Computed values

At the HSE06 hybrid DFT level, cubic Ca6ZrSe8 in Fm-3m, cubic ((001)-plane biaxial strain: -2.25%) (remark: without LO-TO splitting) shows a highest Γ-point phonon frequency of 275 cm⁻¹. According to r2SCAN meta-GGA, orthorhombic CoAl3 in Cmcm, orthorhombic (remark: without LO-TO splitting) has a highest Γ-point phonon frequency of 437 cm⁻¹. According to DFT (PBEsol), HfTaW in Imma (remark: without LO-TO splitting) has a highest Γ-point phonon frequency of 259 cm⁻¹. According to MACE-MPA-0+D3(BJ) (machine-learned potential), orthorhombic SrScAgTe3 in Cmcm, orthorhombic (remark: without LO-TO splitting) has a highest Γ-point phonon frequency of 195 cm⁻¹. According to r2SCAN meta-GGA, tetragonal Rb2MoF4Br2 in I4/mmm, tetragonal (remark: without LO-TO splitting) has a highest Γ-point phonon frequency of 585 cm⁻¹. According to HSE06 hybrid DFT, A15 trimolybdenum silicide (remark: without LO-TO splitting) has a highest Γ-point phonon frequency of 347 cm⁻¹. At the HSE06 hybrid DFT level, monoclinic K2CoF2Br2 in C2/m, monoclinic ((001)-plane biaxial strain: -1%) (remark: without LO-TO splitting) shows a highest Γ-point phonon frequency of 472 cm⁻¹. At the DFT (PBEsol) level, rhombohedral CdZn4S3Te2 in R3m, rhombohedral ((11-20)-plane biaxial strain: +1.5%) (remark: without LO-TO splitting) shows a highest Γ-point phonon frequency of 320 cm⁻¹. At the MACE-MPA-0 (machine-learned potential) level, rhombohedral YScIn2N4 in R-3m, rhombohedral (remark: without LO-TO splitting) shows a highest Γ-point phonon frequency of 491 cm⁻¹. According to PET-OMat-S (machine-learned potential), orthorhombic Ti2Rh4SiGe in Cmmm, orthorhombic (under biaxial strain of +1.5% in the (001) plane, other dimensions fixed) (remark: without LO-TO splitting) has a highest Γ-point phonon frequency of 316 cm⁻¹. According to r2SCAN meta-GGA, Ba2LaNbO6 in R-3 (+0.8% biaxial strain in the (0001) plane) (remark: without LO-TO splitting) has a highest Γ-point phonon frequency of 755 cm⁻¹. At the r2SCAN meta-GGA level, M-type lutetium orthotantalate in C2/c, monoclinic ((001)-plane biaxial strain: -2.4%) (remark: without LO-TO splitting) shows a highest Γ-point phonon frequency of 846 cm⁻¹. At the SevenNet-l3i5 (machine-learned potential) level, trigonal SrRhO6I in P312, trigonal (remark: without LO-TO splitting) shows a highest Γ-point phonon frequency of 613 cm⁻¹. According to HSE06 hybrid DFT, tetragonal ScPt2Si2 in I4/mmm, tetragonal (at the lattice parameters of ScNi2Si2) (remark: without LO-TO splitting) has a highest Γ-point phonon frequency of 756 cm⁻¹. According to PET-OMat-S (machine-learned potential), orthorhombic AgSbS in Pmn2_1, orthorhombic (at the lattice parameters of CuSbS) (remark: without LO-TO splitting) has a highest Γ-point phonon frequency of 350 cm⁻¹. At the rVV10 level, TiF in R-3m (at 1.5 GPa) (remark: without LO-TO splitting) shows a highest Γ-point phonon frequency of 519 cm⁻¹. At the r2SCAN meta-GGA level, Ga2NSb in Pmc21 (-1.2% uniaxial strain along [100]) (remark: without LO-TO splitting) shows a highest Γ-point phonon frequency of 560 cm⁻¹. According to DFT-LDA, YAlO2S in P4mm (on the lattice of BiAlO2S) (remark: without LO-TO splitting) has a highest Γ-point phonon frequency of 574 cm⁻¹. According to DFT (PBEsol), hexagonal TaWIr6 in P-6m2, hexagonal (remark: without LO-TO splitting) has a highest Γ-point phonon frequency of 210 cm⁻¹. According to HSE06 hybrid DFT, tetragonal TiPd2 in I4/mmm, tetragonal (-2% axial strain in the [001] direction) (remark: without LO-TO splitting) has a highest Γ-point phonon frequency of 221 cm⁻¹. At the DFT (PBEsol) level, ZrRhCuSi2 in I-4m2 (remark: without LO-TO splitting) shows a highest Γ-point phonon frequency of 518 cm⁻¹. According to r2SCAN meta-GGA, monoclinic La3NOS2 in C2/m, monoclinic (shear strain of +0.75% between the [100] and [010] directions) (remark: without LO-TO splitting) has a highest Γ-point phonon frequency of 533 cm⁻¹. At the rVV10 level, monoclinic ordered TiS0.5Se1.5 in C2/m, monoclinic (at the lattice parameters of Hf2SSe3) (remark: without LO-TO splitting) shows a highest Γ-point phonon frequency of 281 cm⁻¹. At the DFT (PBEsol) level, YNi4Si in Cmmm (remark: without LO-TO splitting) shows a highest Γ-point phonon frequency of 388 cm⁻¹.